DFT results

We ran HSE06 on the Cu2 Na2 S4 Zr1 (001) surface (C2/m, #12) (slab thickness = 13.0 Å) and found that its electron affinity χ is 2.27 eV.

We ran SCAN+rVV10 on As6 Ge1 In5 Rb6 (P1, #1) (two widely spaced dopants) (remark: doubtful: it includes the strain energy of another functional's geometry) and found that its pair interaction energy (negative = attractive) is 0.011 eV.